Calculated properties

## VSnSSe3 in Cm
MN15-L results
magnetic moment: 0.17 Bohr magnetons per atom